Simulation summary

Crystal  Space group  System  Functional  Remark  ⁹¹Zr principal hyperfine coupling constant of smallest magnitude [MHz]  A(⁹¹Zr) principal value (middle in magnitude) [MHz]  Largest-magnitude principal value of the ⁹¹Zr hyperfine tensor [MHz]
ZrSiO4  I41/amd  Y on Zr's site next to interstitial H, charge -1, spin 1/2, about C1 symmetry, nucleus: Zr with 8 O at 2.16 to 2.35 Å and 1 H at 2.55 Å, with the most spin  HSE06 hybrid DFT  hardly checked against measurements for such a metal; this charge is never the stable one; much of the isotropic part may be the PAW potential's error; the isotropic part is numerically unsure by about 3 MHz; the orbital term is left out, and may be large; the isotropic part lacks core polarization  129  139  214
monoclinic zirconium dioxide  -  Cl atom occupying an O lattice site complexed with a La atom occupying a Zr lattice site, charge -1, spin 1/2, on the O site with 3 Zr at a mean 2.09 Å, about C1 symmetry, nucleus: Zr with 6 O at 2.05 to 2.30 Å and 1 Cl at 2.49 Å, with the most spin  HSE06 hybrid DFT  hardly checked against measurements for such a metal; much of the isotropic part may be the PAW potential's error; the isotropic part is numerically unsure by about 3 MHz; the orbital term is left out, and may be large; the isotropic part lacks core polarization  42.7  61.1  82.5
HfZrO4  Pc  Al on Hf's site next to W on Hf's site, polar orthorhombic phase, Hf and Zr in alternate (001) planes, charge -1, spin 1, about C1 symmetry, nucleus: Zr with 7 O at 2.02 to 2.34 Å, 3.41 Å from the atom with the most spin  HSE06 hybrid DFT  hardly checked against measurements for such a metal; the isotropic part is numerically unsure by about 3 MHz; the isotropic part lacks core polarization  -4.81  -5.38  -5.69